crystal; case; theory; remark; result
Zn-segregated Mo(110)/TiN(001) coincidence interface; one solute atom per 0.84 nm², matched at 12:10 surface cells, rotated by 26.2°, TiN strained by -1.9% and -4.1%; r2SCAN meta-GGA; "not checked against measurements; an idealized interface, with no sites tried inside the TiN; the fracture surfaces are metastable"; surface segregation energy E_seg^surf relative to substitution in bulk Mo, solute on the Mo fracture surface (negative if bound) -2.27 eV
yttrium solute at the Σ3[1-10](111) symmetrical tilt grain boundary in body-centered cubic molybdenum; one solute atom per 0.69 nm²; r2SCAN meta-GGA; not checked against measurements; solute energy at the fracture surface, left in place after cleavage, relative to substitutional solution in bulk Mo (negative = segregates) -1.57 eV